transition-state theory on CCSD(T)//PBE0-D3(BJ) gives the gas-phase reaction GaCl2(NEt2) → GaHCl2 + EtN=CHMe (remark: not checked against measurements) a log10 k_uni (s⁻¹) in the high-pressure limit at 200 °C of -5.2, a log10 k_uni (s⁻¹) in the high-pressure limit at 300 °C of -2.0 and a log10 k_uni (s⁻¹) in the high-pressure limit at 400 °C of 0.4. r2SCAN ΔSCF on r2SCAN+rVV10 geometries gives a C atom (in C7H9; bonded to H and 2 C, and to Ru of the surface; C-C 1.43 to 1.45 Å, C-surface Ru 2.23 Å; one of 3 alike) of the adsorbed product of the step Ru(EtCp)2 → Ru(EtCp)* + EtCp* on Ru(0001)-p(2×2)-O (θ = 1/4, hcp sites) (adsorbate coverage of 0.99 per nm²) (remark: its lab check passed, but had no case like this; the product may have lower forms) a C 1s core-electron binding energy (CEBE) from EF on a scale anchored to one measured line of 284.08 eV.